DFT results

compound  space group  system  method  remark  log10 of the sulfur solubility (atoms per host atom) at 100 °C  log10 of the sulfur solubility (atoms per host atom) at 400 °C  log10 of the sulfur solubility (atoms per host atom) at 800 °C
RuSi  Pm-3m  interstitial S, under 1 bar of S2, if no compound forms  PBEsol on rescaled r2SCAN geometries  not checked against measurements; the small cell strains the interstitial, raising its energy  -79.5  -46.1  -30.5
titanium aluminide  No. 123  Sᵢ, P_H₂S = P_H₂ = 1 bar, solid solution only, compounds not considered  PBEsol on rescaled r2SCAN geometries  not checked against measurements; run without spin, though r2SCAN would give the crystal moments  -6.6  -5.1  -4.3
nickel monosilicide  No. 62  Sᵢ, S kicks out one Ni and occupies its site, H₂S and H₂ partial pressures of 1 bar each, neglecting compound formation  PBEsol on rescaled r2SCAN geometries  not checked against measurements  -48.9  -28.4  -18.7
molybdenum  No. 229  Sᵢ, P_S₂ = 1 bar, solid solution only, compounds not considered  r2SCAN+rVV10 on rescaled r2SCAN geometries  not checked against measurements  -49.3  -29.5  -20.2
cobalt aluminide  No. 221  Sᵢ, P_S₂ = 1 bar, solid solution only, compounds not considered  PBEsol on rescaled r2SCAN geometries  not checked against measurements; run without spin, though r2SCAN would give the crystal moments; the small cell strains the interstitial, raising its energy  -63.5  -37.2  -25.0
ruthenium aluminide  No. 221  Sᵢ, P_S₂ = 1 bar, solid solution only, compounds not considered  RPBE on rescaled r2SCAN geometries  not checked against measurements  -37.6  -23.1  -16.4